Simulation summary

Cu₆Pd₆La (C2/m), neutral point defect V_Pd (site 2 of 3), 26-atom supercell by HSE06 -> N(E) within ~0.4 eV of EF 0.234 states/eV per atom
Hf3Ti2Pt3 (P63/mcm), neutral B interstitial, 32-atom cell by SCAN -> N(E) within ~0.4 eV of EF 0.805 states/eV per atom
ordered TiS₀.₅Te₁.₅ (Pm), point defect Sb_Te (site 2 of 3), substitution level 1/12 by r²SCAN+D3(BJ) -> N(E) within ~0.4 eV of EF 0.386 states/eV per atom
Ti₄C₂GeSn (P6̄m2), point defect In_Sn, substitution level 1/4 by r2SCAN -> N(E) within ~0.4 eV of EF 0.406 states/eV per atom
Rh2O3(II)-type Fe₂O₃, point defect Mn_Fe, substitution level 1/16 by PBEsol (remark: doubtful: the cell isn't fully relaxed) -> N(E) within ~0.4 eV of EF 0.764 states/eV per atom, DOS spin polarization near EF -79.93 %, cell spin magnetic moment 17 μ_B, largest single-site spin moment (m_max) 2.200 μ_B
In₂Pd₅Ge (Pbam), point defect Si_In, substitution level 1/8 by PBEsol -> N(E) within ~0.4 eV of EF 0.371 states/eV per atom
RhCu2Zn5 (C2/m), neutral Zn-on-Rh antisite, 32-atom cell by PBEsol -> N(E) within ~0.4 eV of EF 0.290 states/eV per atom
Pd₆ZrSc (P4/mmm) by mTASK (remark: doubtful: the average over energy may be far from the value at the Fermi level itself, and can even change the other way) -> N(E) within ~0.4 eV of EF 0.234 states/eV per atom
AlCo₂Hf (Fm3̄m) by r²SCAN+rVV10 -> N(E) within ~0.4 eV of EF 0.352 states/eV per atom, DOS spin polarization near EF 75.45 %, largest single-site spin moment (m_max) 0.762 μ_B
Y₃GeTe₂ (C2/m), point defect Sc_Y (site 2 of 2), substitution level 1/18 by HSE06 -> N(E) within ~0.4 eV of EF 0.290 states/eV per atom
Al₆Fe (Cmcm), point defect Ge_Al (site 2 of 3), substitution level 1/24 by optB88-vdW -> N(E) within ~0.4 eV of EF 0.355 states/eV per atom
Ag4Zn (C2/m) by vdW-DF2 -> N(E) within ~0.4 eV of EF 0.262 states/eV per atom
ordered Sn₁.₅Ge₃.₅C (Cm) by r²SCAN+SOC -> N(E) within ~0.4 eV of EF 0.145 states/eV per atom
Sn₄TaSe₁₀ (P3̄m1), neutral point defect V_Sn (site 2 of 2), 45-atom supercell by optB88-vdW (remark: doubtful: the cells may differ in a second way, such as a distortion that only some of them made, so their differences needn't come from the stated change) -> N(E) within ~0.4 eV of EF 0.204 states/eV per atom
Au₃CuNi₅ (Imm2) by PBEsol -> N(E) within ~0.4 eV of EF 1.448 states/eV per atom, DOS spin polarization near EF -39.96 %, largest single-site spin moment (m_max) 0.406 μ_B, energy relative to the composition-weighted average of Ni₅Cu₄ and Ni₅Au₄ in their I4/mmm forms 4.687 meV/atom
Zr₅Ge₃ (P6₃/mcm) by optB88-vdW -> N(E) within ~0.4 eV of EF 0.548 states/eV per atom